First-principles data

compound & space group & system & functional & remark & result \\
\hline
monoclinic tantalum vanadium carbide Ta$_3$VC$_4$ & P2$_1$/m, #11 & - & DFT (PBE) & - & density of states within about 0.4 eV of the Fermi level 0.379 states/eV per atom \\
orthorhombic gallium aluminum arsenide GaAl$_2$As$_3$ & Cmcm, #63 & 8 GPa & r²SCAN+rVV10 & - & density of states within about 0.4 eV of the Fermi level 0.347 states/eV per atom \\
hexagonal copper(II) selenide & - & - & revPBE & - & density of states within about 0.4 eV of the Fermi level 0.335 states/eV per atom \\
Zr2TaCo2Si3 & Cmc21 & - & r2SCAN meta-GGA & - & density of states within about 0.4 eV of the Fermi level 0.597 states/eV per atom \\
monoclinic zirconium titanium silicide ZrTi$_3$Si$_4$ & P2$_1$/m, #11 & - & WC & doubtful: the average over energy may be far from the value at the Fermi level itself, and can even change the other way & density of states within about 0.4 eV of the Fermi level 0.405 states/eV per atom \\
Ba2La2CdO6 & I4/mmm & - & DFT (PBEsol) & - & density of states within about 0.4 eV of the Fermi level 0.073 states/eV per atom \\
Ta$_3$AlC$_2$ MAX phase & - & (0001) biaxial strain, ε = +1% & DFT (PBEsol) & - & density of states within about 0.4 eV of the Fermi level 0.226 states/eV per atom; energy relative to the unstrained cell 4.008 meV/atom; mean in-plane stress, positive in tension 4.728 GPa \\
trigonal tantalum tungsten sulfide TaWS$_4$ & P$\bar{3}$m1, #164 & (0001) biaxial strain, ε = -1.2% & PBE+D3(BJ) & - & density of states within about 0.4 eV of the Fermi level 0.318 states/eV per atom; energy relative to the unstrained cell 4.944 meV/atom; mean in-plane stress, positive in tension -3.554 GPa \\
monoclinic NbW$_3$S$_7$Se & Pm, #6 & +2% [100] uniaxial strain & DFT (PBEsol) & - & density of states within about 0.4 eV of the Fermi level 0.229 states/eV per atom \\
trigonal hafnium tantalum carbide HfTa$_5$C$_6$ & P$\bar{3}$m1, #164 & - & revTPSS & - & density of states within about 0.4 eV of the Fermi level 0.289 states/eV per atom \\
trigonal In$_6$P$_2$As$_3$Sb & P3m1, #156 & - & r2SCAN meta-GGA & - & density of states within about 0.4 eV of the Fermi level 0.412 states/eV per atom \\
monoclinic Ti$_2$Sn$_2$S$_5$Se$_3$ & Pm, #6 & - & rev-vdW-DF2 & - & density of states within about 0.4 eV of the Fermi level 0.302 states/eV per atom \\
rhombohedral cobalt nickel silicide Co$_2$Ni$_3$Si$_{10}$ & R$\bar{3}$m, #166 & (0001) biaxial strain, ε = +1.6% & DFT (PBEsol) & - & density of states within about 0.4 eV of the Fermi level 0.238 states/eV per atom; energy relative to the unstrained cell 6.564 meV/atom; mean in-plane stress, positive in tension 5.056 GPa \\
VTaNbC3 & Cm & - & r²SCAN+rVV10 & - & density of states within about 0.4 eV of the Fermi level 0.420 states/eV per atom \\
orthorhombic Nb$_3$CB$_2$ & Amm2, #38 & - & optB88-vdW & - & density of states within about 0.4 eV of the Fermi level 0.431 states/eV per atom \\
In3Al3N2As4 & P3m1 & at 1 GPa & optB88-vdW & - & density of states within about 0.4 eV of the Fermi level 0.110 states/eV per atom \\